Calculated properties

At the PBEsol+D3(BJ) level, Vac_As⁰ (site 2 of 2) in ordered GaP0.5As0.5 (space group Cm) (32-atom supercell, elemental reference states) (remark: doubtful: it includes the strain energy of another functional's geometry) shows an E_f of 3.45 eV.
At the PW91 level, Vac_O⁰ in delafossite silver indium oxide (space group R-3m) (28-atom supercell, elemental reference states) (remark: doubtful: it includes the strain energy of another functional's geometry) shows an E_f of 2.93 eV.
At the DFT (PBEsol) level, Vac_Si⁰ (site 1 of 2) in ordered Ba0.5Sr0.5Si2 (space group I-4m2) (30-atom supercell, elemental reference states) shows an E_f of 0.77 eV.
At the DFT (r2SCAN) level, Vac_Na⁰ in NaCl-type sodium iodide (Na-rich limit, 32-atom supercell) shows an E_f of 4.08 eV.
At the DFT (r2SCAN) level, H_i⁰ in In6Al (space group C2/m) (Al-rich limit, 35-atom supercell) (remark: doubtful: it includes the strain energy of another functional's geometry) shows an E_f of 0.90 eV.
At the SevenNet-0 (machine-learned potential) level, Vac_O⁰ (site 2 of 3) in ordered Sn0.75Ge0.25O2 (space group Immm) (24-atom supercell, elemental reference states) shows an E_f of 4.10 eV.
According to MACE-MPA-0 (machine-learned potential), Ge_Te⁰ in GeTe (germanium(II) telluride) (space group Cm) (32-atom supercell at -1.6% equibiaxial strain parallel to (10-10), Ge-rich growth conditions) has an E_f of 0.91 eV.
At the PET-OMAD-S (machine-learned potential) level, N_C⁰ in TiNb2CN2 (space group P-3m1) (24-atom supercell, elemental reference states) shows an E_f of -1.39 eV.
At the DFT (PBE) level, Vac_N⁰ in willemite-II trisilicon tetranitride (Si-rich limit, 28-atom supercell) shows an E_f of 3.41 eV.
At the DFT (PBEsol) level, a neutral Al vacancy (site 1 of 2) in Al3In (space group I4/mmm) (36-atom cell, In-rich) shows an E_f of 0.39 eV.
According to DFT (r2SCAN), Zr_Nb⁰ in ZrNbF6 (space group Fm-3m) (32-atom supercell, elemental reference states) has an E_f of -3.08 eV.
According to SevenNet-0 (machine-learned potential), a neutral Ti-on-Si antisite (site 2 of 2) in HfTiSi2O8 (space group I-4m2) (36-atom cell, from the pure elements) has an E_f of 0.50 eV.
According to DFT (PBE), a neutral C vacancy in Ti3TlC (space group Pm-3m) (35-atom cell, from the pure elements) (remark: doubtful: it includes the strain energy of another functional's geometry) has an E_f of 2.55 eV.
According to optB88-vdW, Vac_Cd⁰ in SnCdTe2 (space group R-3m) (28-atom supercell, elemental reference states) has an E_f of 0.83 eV.
According to DFT (PBEsol), Si_Ge⁰ (site 3 of 4) in Ge2Si5 (space group Imm2) (Si-rich limit, 28-atom supercell) has an E_f of 0.01 eV.
At the SCAN level, Co_Pd⁰ in CoPd3 (space group Pm-3m) (Co-rich limit, 32-atom supercell) (remark: doubtful: it includes the strain energy of another functional's geometry) shows an E_f of -1.44 eV.